Computed values

Task: estimate the r2SCAN+rVV10 result for an unsupported 2-cation-layer (100) slab cleaved from ferroelectric o-HfO2 (Pca21) (polar axis c, with 2 × (O replaced by 2 F) on each face per 25 Å² cell) (remark: not checked against measurements; the k-mesh can miss a band edge).
Answer: average ionization potential of the two surfaces 9.82 eV, electron affinity χ (two-surface average) 4.28 eV and calculated energy gap (counting any surface states) 5.5 eV